bare W(110), surface W atom (bonded to 2 H and 10 W, and to C and Hf of the adsorbate; 0.1 Å above the adsorbate-free surface's top heavy atom) beside reacted HfCp2Cl2 (split into C10H9ClHf (on W), H (on W) and Cl (on W)), coverage 0.88 per nm² by RPBE ΔSCF on r2SCAN+rVV10 geometries (remark: its lab check passed, but had no case like this; other products may be lower) => Fermi-referenced W 4f7/2 XPS binding energy calibrated to a single measured peak 31.41 eV, W 4f7/2 core-level shift with respect to the substrate line 0.02 eV